At the transition-state theory on optB88-vdW//r2SCAN+rVV10 (no better than guessing on published processes) level, the initial uptake of tricarbonyl(trimethylenemethane)ruthenium after the inhibitor 3-hexyne (100 Pa; a layer with a one-molecule gap in each cell wherever it stays) on clean Ru(0001) vs. amorphous TiO$_2$ with 4.1 OH/nm² (P$_{prec}$ = 10 Pa) (remark: r2SCAN+rVV10 missed its lab check on sticking probabilities; first steps on ideal surfaces, not a film's selectivity; one patch of a glass that a learned potential made; this approach missed its lab check on selectivity; uptake on Ru(0001) is rough; uptake on TiO2 is rough) shows a log10 of the uptake rate on Ru(0001) over that on TiO2 (150 °C) of -8.2 and a log10 of the uptake rate on Ru(0001) over that on TiO2 (250 °C) of -6.5.